formula	symmetry	case	functional	remark	result
VRh2Pt	Ama2	-	PET-OMat-S (machine-learned potential)	-	formation energy per atom -0.4 eV atom⁻¹
Hf₃TiCN₃	Pmm2	on the lattice of Hf3ZrCN3	optB88-vdW	doubtful: the k-mesh, or the interpolation on it, may be too coarse	mean density of states in a window of roughly ±0.2 eV centred on E_F 0.345 states/eV per atom
KRb3Sr4Bi4	I4mm	-	r2SCAN	-	V/N 48 Å³/atom
In₂Al₃As₃P₂	R3m	+0.5% biaxial strain in the (0001) plane	r2SCAN	-	minimum optical phonon frequency ω_min at the Γ point (imaginary modes negative) 43.56 cm⁻¹; average high-frequency dielectric constant 8.838; directionally averaged long-wavelength refractive index 2.973
Ca₂N₂S	C2/c	-0.8% uniaxial strain along [010]	r2SCAN	-	length of lattice vector a 13.74 angstrom; length of lattice vector b 3.892 angstrom; unit-cell parameter c 6.744 angstrom; ρ 2.688 g/cm^3; mean NN distance 1.990 angstrom; distance from calcium to the closest atom in its first coordination shell 2.348 angstrom
Cd₃STe₂	Imm2	-2% biaxial strain in the (001) plane	PBEsol	-	E_strain 3.662 meV per atom; average in-plane stress (tensile positive) -0.896 GPa
gadolinium orthoarsenate (GdAsO₄)	I4₁/amd	-	SOGGA11	-	V/N 15 Å³/atom
Sr₆HfO₈	Fm3̄m	-	SevenNet-0 (machine-learned potential)	-	shear modulus (VRH average) 49.74 GPa; Hill Young's modulus E_H 125.5 GPa; elastic stiffness c11 155.9 GPa; elastic stiffness c12 53.33 GPa; elastic stiffness c44 48.75 GPa; ν_VRH 0.261
SrCaYAgSe₄	P2/m	-	MS0	-	V/N 27 Å³/atom
Pd₅AgSi	P4/mmm	-	HISS	-	mean density of states in a window of roughly ±0.2 eV centred on E_F 0.245 states/eV per atom
Ca₂Ni₃Au	R3̄m	-	AM05	-	V/N 16 Å³/atom
Hf4NiAl	I422	-	MACE-MPA-0 (machine-learned potential)	-	K_0 131 GPa
ZrCuAuZn	F4̄3m	-	PBEsol	-	minimum optical phonon frequency ω_min at the Γ point (imaginary modes negative) 104.4 cm⁻¹
In₂Al₄AsSb₅	P3m1	-	PBEsol	-	shear modulus (VRH average) 25.56 GPa; Hill Young's modulus E_H 65.72 GPa; elastic stiffness c11 88.35 GPa; elastic stiffness c12 35.21 GPa; elastic stiffness c13 28.50 GPa; elastic stiffness c33 98.80 GPa
Hf₄Al₃	P6/mmm	-	PET-OMat-S (machine-learned potential)	-	V/N 19 Å³/atom
MgCuZnCdSe₄	I4̄	at 6 GPa	r2SCAN	-	mean density of states in a window of roughly ±0.2 eV centred on E_F 0.597 states/eV per atom